{"formula": "GeSiTi", "sg": "C2/c", "case": "(001) slab, d_slab = 8.6 Å", "xc": "DFT-PBE", "work function [eV]": 3.86}
{"formula": "Bi₂In₂Ni₃", "sg": "C2/m", "case": "(001) slab, d_slab = 5.1 Å", "xc": "DFT-PBE", "work function [eV]": 4.09}
{"formula": "InMg₅", "sg": "P6̄2m", "case": "(101̄0) slab, d_slab = 14.4 Å", "xc": "DFT-PBE", "work function [eV]": 3.44}
{"formula": "CNZr₂", "sg": "R3̄m", "case": "(112̄0) slab, d_slab = 9.8 Å", "xc": "DFT (LDA)", "work function [eV]": 3.42}
{"formula": "CaGe", "case": "thin film exposing the (001) face, ca. 8 Å thick, outermost calcium exchanged for gadolinium", "xc": "PBEsol+U", "work function [eV]": 3.26}
{"formula": "GeSb₄Se₈Sn", "case": "atomically thin sheet", "xc": "DFT-PBEsol", "remark": "doubtful", "work function [eV]": 5.45}
{"formula": "AgCuPtZn", "sg": "Pmm2", "case": "(110) slab, d_slab = 11.2 Å", "xc": "optB88-vdW", "remark": "doubtful: the k-mesh, or the interpolation on it, may be too coarse", "work function [eV]": 5.15}
{"formula": "L10 AuCu", "sg": "P4/mmm", "case": "(110) slab, d_slab = 10.0 Å", "xc": "RPBE", "work function [eV]": 4.26}
{"formula": "As₂Pt", "sg": "P3̄m1", "case": "(101̄1) slab, d_slab = 7.8 Å", "xc": "DFT-PBE", "work function [eV]": 4.68}
{"formula": "Al₂Ru", "sg": "P3̄m1", "case": "(101̄0) slab, d_slab = 19.8 Å", "xc": "DFT-PBE", "work function [eV]": 4.26}
{"formula": "orthorhombic NiGe", "sg": "Pnma", "case": "(001) surface, 8.6 Å film", "xc": "DFT-PBEsol", "work function [eV]": 4.56}
{"formula": "GaNb₂Rh", "sg": "Pmmm", "case": "(110) slab, d_slab = 6.9 Å", "xc": "DFT-PBE", "work function [eV]": 4.66}